Si2H6* on F-precovered Ir(211), 12.8 F nm⁻², in-plane cell area 1.09 nm² by rev-vdW-DF2 (remark: the layer rearranges into a higher form than its reference, and a lower one may exist; a pose with a barely broken bond is lower; an adsorbed state may be short-lived; it may split as it lands) -> smallest bond length between Si of the adsorbate and Ir of the surface 2.78 angstrom, smallest bond length between H of the adsorbate and Ir of the surface 1.66 angstrom, maximum Si–H bond distance in the adsorbate 1.68 angstrom, d_Si–Si of the adsorbed species 2.34 angstrom